Computed values

Sr₃Sn₂O₇ [Cmcm, #63], substitutional Bi impurity at the Sr site (5-fold site), site fraction 1/6 / HSE (remark: doubtful: it includes the strain energy of another functional's geometry) / substitution energy 6.56 eV
Zr₅ZnSn₃ [P6₃/mcm, #193], substitutional Ga impurity at the Sn site, site fraction 1/12 / r²SCAN / substitution energy 0.38 eV
Y₂Cu₄AlGe₃ [P4̄m2, #115], substitutional Zn impurity at the Al site, site fraction 1/4 / vdW-DF (remark: doubtful: it includes the strain energy of another functional's geometry) / substitution energy 0.14 eV
Mg₃PtPd₂Zn₃ [P6̄2m, #189], substitutional Cd impurity at the Zn site, site fraction 1/9 / PET-OMat-S (machine-learned potential) / substitution energy 0.15 eV
MoSi2-type Ti2Pd [I4/mmm], As substituting for Pd, 1 in 9 / GAM (remark: doubtful: it includes the strain energy of another functional's geometry) / substitution energy -0.10 eV
In2Ga6As5Sb3 [P3m1], Se substituting for Sb (next to 1 Ga and 3 In), 1 in 9 / GGA-PBEsol / substitution energy -0.81 eV
RbKAuP [Ama2, #40], substitutional S impurity at the P site, site fraction 1/8 / DFT-LDA (remark: doubtful: it includes the strain energy of another functional's geometry) / substitution energy -0.54 eV
GaAl₃P₂Sb₂ [Cm, #8], substitutional Te impurity at the Sb site (site 2 of 2), site fraction 1/12 / r²SCAN (remark: doubtful) / substitution energy 0.21 eV
Sr₄Mg₃ [Cmmm, #65], substitutional Li impurity at the Mg site, site fraction 1/12 / r²SCAN / substitution energy 0.09 eV
MgAgCl₃ [P3̄1m, #162], substitutional Cu impurity at the Mg site, site fraction 1/6 / OFR2 (remark: doubtful: it includes the strain energy of another functional's geometry) / substitution energy 4.28 eV
IrRh [R3̄m, #166], substitutional Co impurity at the Ir site, site fraction 1/16 / r²SCAN / substitution energy 0.13 eV
M-type gadolinium tantalate, substitutional Re impurity at the Ta site, site fraction 1/4 / HSE (remark: doubtful: it includes the strain energy of another functional's geometry) / substitution energy 5.84 eV